Calculations on a 2D form of InGe₂SbS₅ (biaxial in-plane strain ε = +2.4%) with r2SCAN meta-GGA yield an elastic strain energy of 9.824 meV per atom and a mean in-plane stress (σ_xx + σ_yy)/2 (negative in compression) of 4.409 N/m.
Calculations on rhombohedral HgZnSe₂ [No. 160] ((0001) plane strained biaxially by +2%) with Stillinger-Weber (force field) yield an elastic strain energy of 6.920 meV per atom and an avg. in-plane stress (+ = tension) of 2.158 GPa.
With EAM (force field), we obtain for monoclinic Fe₃Co₂ [No. 12] ((010) plane strained biaxially by +2%) an elastic strain energy of 4.252 meV per atom and an avg. in-plane stress (+ = tension) of 3.059 GPa.
Calculations on monoclinic ZnSnO₃ [No. 12] (sheared by +1.5% between the [100] and [010] axes) with MACE-MPA-0 (machine-learned potential) yield an elastic strain energy of 0.581 meV per atom and a shear component of the stress tensor of 0.972 GPa.
Calculations on TaNbRu2 [P4/mmm] (+1.5% biaxial strain in the (001) plane) with PET-OMAD-S (machine-learned potential) yield an elastic strain energy of 5.977 meV per atom and an avg. in-plane stress (+ = tension) of 3.807 GPa.
With PET-MAD-S 1.6 (machine-learned potential), we obtain for wurtzite AlN (uniaxial [11-20] strain of -2.4%) an elastic strain energy of 6.370 meV per atom and a uniaxial stress (+ tensile, − compressive) of -8.408 GPa.
With r2SCAN+D4, we obtain for trigonal Te [P3221] (-1% uniaxial strain along [1-100]) an elastic strain energy of 0.237 meV per atom and a uniaxial stress (+ tensile, − compressive) of -0.188 GPa.
Calculations on W3MoO12 [I4mm] (-1.6% uniaxial strain along [110]) with r2SCAN meta-GGA yield an elastic strain energy of 2.654 meV per atom and a uniaxial stress (+ tensile, − compressive) of -3.636 GPa.